Simulation summary

Fe$_{4}$Ni$_{5}$Al$_{10}$ (I4/m, No. 87); GGA-PBEsol; modulus of rigidity (G): 106 GPa; Young's modulus of elasticity: 263 GPa
Sc$_{2}$GaAlTe$_{6}$ (Cm, No. 8); r²SCAN; modulus of rigidity (G): 21 GPa; Young's modulus of elasticity: 55 GPa
CeCo₂Si₂ (I4/mmm, no. 139); r²SCAN; modulus of rigidity (G): 76 GPa; Young's modulus of elasticity: 190 GPa
La2CuNbO6 (P21/c); r²SCAN; modulus of rigidity (G): 41 GPa; Young's modulus of elasticity: 107 GPa
LiAlTi2O6 (R3); r²SCAN; modulus of rigidity (G): 91 GPa; Young's modulus of elasticity: 231 GPa
Na$_{2}$Zn$_{11}$S$_{12}$ (P$\bar{4}$m2, No. 115); r²SCAN; modulus of rigidity (G): 35 GPa; Young's modulus of elasticity: 89 GPa
MgCdHf$_{2}$N$_{4}$ (P2/c, No. 13); r²SCAN; modulus of rigidity (G): 123 GPa; Young's modulus of elasticity: 305 GPa
Na$_{2}$La$_{4}$Ge$_{2}$Te$_{3}$ (P$\bar{3}$m1, No. 164); r²SCAN; modulus of rigidity (G): 26 GPa; Young's modulus of elasticity: 66 GPa
K$_{2}$TaMo$_{5}$Te$_{6}$ (Pm, No. 6); r²SCAN; modulus of rigidity (G): 17 GPa; Young's modulus of elasticity: 43 GPa
Ni$_{8}$In$_{4}$TaTe$_{8}$ (P6$_{3}$/mmc, No. 194); r²SCAN+rVV10; modulus of rigidity (G): 41 GPa; Young's modulus of elasticity: 105 GPa
La$_{3}$YSe$_{6}$ (Ia$\bar{3}$, No. 206); r²SCAN; modulus of rigidity (G): 18 GPa; Young's modulus of elasticity: 49 GPa
YNi11Si (C2/m); r²SCAN; modulus of rigidity (G): 81 GPa; Young's modulus of elasticity: 211 GPa
Ti2BC (Cmcm); r²SCAN; modulus of rigidity (G): 175 GPa; Young's modulus of elasticity: 416 GPa
NiHfO$_{4}$ (P2/c, No. 13); r²SCAN; modulus of rigidity (G): 99 GPa; Young's modulus of elasticity: 256 GPa
Cs$_{2}$InAlO$_{4}$ (I$\bar{4}$, No. 82); r²SCAN; modulus of rigidity (G): 24 GPa; Young's modulus of elasticity: 64 GPa
BaB2S (P4/nmm); r²SCAN+rVV10; modulus of rigidity (G): 39 GPa; Young's modulus of elasticity: 99 GPa
Sc$_{2}$Hf$_{3}$Pt$_{3}$Cu$_{2}$Sn$_{5}$ (C2, No. 5); r²SCAN; modulus of rigidity (G): 68 GPa; Young's modulus of elasticity: 172 GPa
Co10GaB3 (Fm-3m); r²SCAN; modulus of rigidity (G): 83 GPa; Young's modulus of elasticity: 222 GPa
BaIr4Al4 (P4/nmm); r²SCAN+rVV10; modulus of rigidity (G): 55 GPa; Young's modulus of elasticity: 133 GPa
Ni6GeB2 (Immm); r²SCAN; modulus of rigidity (G): 78 GPa; Young's modulus of elasticity: 209 GPa
ReCl3 (P21/m); r²SCAN+rVV10; modulus of rigidity (G): 9 GPa; Young's modulus of elasticity: 23 GPa
TiRe4Si5 (Cmmm); r²SCAN; modulus of rigidity (G): 179 GPa; Young's modulus of elasticity: 436 GPa
Na$_{7}$Ti$_{12}$O$_{28}$ (Pm, No. 6); r²SCAN; modulus of rigidity (G): 42 GPa; Young's modulus of elasticity: 109 GPa
Hf$_{2}$As (Pnnm, No. 58); r²SCAN; modulus of rigidity (G): 76 GPa; Young's modulus of elasticity: 193 GPa